Simulation summary

a-GaZnO (Ga:Zn = 5:1), O atom (bonded to 3 Ga; 3.57 Å from the defect) at an O vacancy (charge +2; the missing O was bonded to 3 Ga; nearest metals Ga at 2.0 Å, Ga at 2.2 Å, Ga at 2.2 Å, Ga at 3.1 Å and Ga at 3.6 Å) by LAK on r²SCAN geometries (remark: such values missed their lab check; a learned potential made the glass) => ¹⁷O NMR quadrupolar coupling parameter C_Q 5.46 MHz
a-GaZnO (Ga:Zn = 2:1), O atom (bonded to 3 Ga; 3.18 Å from the defect) at an O vacancy (charge 0; the missing O was bonded to 2 Ga and 1 Zn; nearest metals Ga at 1.5 Å, Ga at 1.5 Å, Zn at 2.3 Å, Ga at 2.9 Å and Ga at 3.3 Å) by r²SCAN (remark: such values missed their lab check; a learned potential made the glass) => ¹⁷O NMR quadrupolar coupling parameter C_Q 4.92 MHz, electric field gradient asymmetry parameter 0.58
a-InGaO (In:Ga = 2:1), O atom (bonded to 3 In and 1 Ga; 2.95 Å from the defect) at an O vacancy holding one H (charge -1; as H on metal; the missing O was bonded to 4 In; nearest metals In at 2.0 Å, In at 2.2 Å, In at 2.4 Å, In at 2.6 Å and Ga at 3.4 Å) by r²SCAN (remark: such values missed their lab check; a learned potential made the glass; it may ionize in a larger cell; metals trap two of the electrons, and in HSE06 such forms are almost never as stable as charge +1; includes a lasting rearrangement of the glass) => ¹⁷O NMR quadrupolar coupling parameter C_Q 3.42 MHz, electric field gradient asymmetry parameter 0.58
amorphous In-Ga-Zn oxide (In:Ga:Zn = 2:3:1), O atom (bonded to 4 Ga at 1.87 to 2.14 Å), defect-free, quenched sample 3 by r²SCAN (remark: such values missed their lab check; a learned potential made the glass) => ¹⁷O NMR quadrupolar coupling parameter C_Q 2.67 MHz, electric field gradient asymmetry parameter 0.86
amorphous multicomponent oxide with In, Ga and Zn cations in a mole ratio of 1:4:1, O atom (bonded to 3 Ga at 1.81 to 2.04 Å), pristine, quenched model 7 by r²SCAN (remark: such values missed their lab check; a learned potential made the glass) => ¹⁷O NMR quadrupolar coupling parameter C_Q -4.99 MHz, electric field gradient asymmetry parameter 0.89
a-InZnO (In:Zn = 2:1), O atom (bonded to 3 In; to 3 In and 1 Zn without the defect; 2.39 Å from the defect) at interstitial H (charge -1; as H on metal; nearest metals In at 1.7 Å, Zn at 1.8 Å, In at 2.1 Å, In at 3.3 Å and In at 3.4 Å) by HSE06 on r²SCAN geometries (remark: such values missed their lab check; a learned potential made the glass; usually not the lowest form at this charge) => ¹⁷O NMR quadrupolar coupling parameter C_Q 5.69 MHz
amorphous In-Ga-Zn oxide (In:Ga:Zn = 3:2:1), O atom (bonded to 3 In and 1 Zn; 3.92 Å from the defect) at interstitial H (charge -1; as H on metal; nearest metals Zn at 1.7 Å, In at 1.8 Å, In at 2.6 Å, In at 3.3 Å and Ga at 3.7 Å) by r²SCAN (remark: such values missed their lab check; a learned potential made the glass; usually not the lowest form at this charge) => ¹⁷O NMR quadrupolar coupling parameter C_Q 3.01 MHz, electric field gradient asymmetry parameter 0.33
a-InGaO (In:Ga = 1:5), O atom (bonded to 3 Ga; 3.11 Å from the defect) at an O vacancy holding one H (charge -1; as H on metal; the missing O was bonded to 1 In and 2 Ga; nearest metals Ga at 1.3 Å, Ga at 2.0 Å, In at 2.2 Å, Ga at 3.5 Å and Ga at 3.6 Å) by r²SCAN (remark: such values missed their lab check; a learned potential made the glass; metals trap two of the electrons, and in HSE06 such forms are almost never as stable as charge +1) => ¹⁷O NMR quadrupolar coupling parameter C_Q 5.41 MHz, electric field gradient asymmetry parameter 0.51
a-GaZnO (Ga:Zn = 1:1), O atom (bonded to 2 Ga and 1 Zn; 2.68 Å from the defect) at interstitial H (charge -1; as H on metal; nearest metals Ga at 1.6 Å, Zn at 1.7 Å, Zn at 2.7 Å, Ga at 2.7 Å and Ga at 3.2 Å) by r²SCAN (remark: such values missed their lab check; a learned potential made the glass; usually not the lowest form at this charge; includes a lasting rearrangement of the glass) => ¹⁷O NMR quadrupolar coupling parameter C_Q 5.58 MHz, electric field gradient asymmetry parameter 0.51
amorphous multicomponent oxide with In, Ga and Zn cations in a mole ratio of 10:1:1, O atom (neighbours In at 2.09 Å (which has 4 O), In at 2.11 Å (6 O), In at 2.14 Å (5 O); 2.74 Å from the defect) at interstitial H (charge -1; as H on metal; nearest metals In at 1.7 Å, In at 2.0 Å, In at 3.1 Å, In at 3.5 Å and Ga at 3.7 Å) by r²SCAN (remark: such values missed their lab check; a learned potential made the glass; usually not the lowest form at this charge) => ¹⁷O NMR quadrupolar coupling parameter C_Q 3.68 MHz, electric field gradient asymmetry parameter 0.49